Computed values

1. 5-layer stack of BN in Ab Bc Ab Bc Ab stacking, stacking written from the bottom layer up, anion sites capitalized: r2SCAN+rVV10 (remark: not checked against measurements) conduction band edge at M with respect to the vacuum level above the slab -1.174 eV, fraction of the CBM state localized on layer 1 from the bottom 4 %, fraction of the CBM state localized on layer 2 from the bottom 31 %, fraction of the CBM state localized on layer 3 from the bottom 30 %, fraction of the CBM state localized on layer 4 from the bottom 31 %, fraction of the CBM state localized on layer 5 from the bottom 4 %
2. MoN [Pnma], Ti diffusion by exchange with a vacancy, on the Mo site, paired with a V_Mo, axes b < c < a: RPBE on r2SCAN geometries (remark: not checked against measurements; the perfect host can distort, which makes this less sure) solute–vacancy binding energy (positive = attractive) 0.14 eV